Simulation summary

Hf2Fe3Ru intermetallic (P63/mmc) was studied in r²SCAN, where its plasma frequency equals 2.86 eV, its vF,rms equals 3.06 ×10⁵ m/s, its bulk resistivity × electron mean free path equals 19.6 ×10⁻¹⁶ Ω m², its lowest plasma frequency ωp equals 2.42 eV, its maximum Drude plasma frequency equals 3.57 eV and its resistivity–mean free path product along the best axis equals 12.6 ×10⁻¹⁶ Ω m².
Within r²SCAN, Mo2Pd3Pt4 (C2/m) is found to have a plasma frequency of 3.45 eV, a vF,rms of 3.44 ×10⁵ m/s, a bulk resistivity × electron mean free path of 16.0 ×10⁻¹⁶ Ω m², a lowest plasma frequency ωp of 2.75 eV, a maximum Drude plasma frequency of 3.85 eV and a resistivity–mean free path product along the best axis of 13.5 ×10⁻¹⁶ Ω m².
Na3Sr2YbBi3 (Amm2) was studied in r2SCAN+rVV10, where its plasma frequency equals 0.44 eV, its vF,rms equals 2.14 ×10⁵ m/s, its lowest plasma frequency ωp equals 0.34 eV, its maximum Drude plasma frequency equals 0.60 eV and its resistivity–mean free path product along the best axis equals 639 ×10⁻¹⁶ Ω m².
Sc4GaGeO (Cmcm) was studied in r²SCAN, where its plasma frequency equals 1.76 eV, its vF,rms equals 1.86 ×10⁵ m/s, its bulk resistivity × electron mean free path equals 37.1 ×10⁻¹⁶ Ω m², its lowest plasma frequency ωp equals 1.48 eV, its maximum Drude plasma frequency equals 1.89 eV and its resistivity–mean free path product along the best axis equals 31.1 ×10⁻¹⁶ Ω m².